Calculated properties

crystal & symmetry & method & theoretical bandgap [eV] \\
\hline
BeZnSi$_2$P$_4$ & I-4, tetragonal & r2SCANh & 2.04 \\